Simulation summary

Within PBE, trigonal Sc₂CS(11-20) (space group P3m1, #156) (5.7 Å thin film) is found to have a CBM depth below vacuum of 2.50 eV.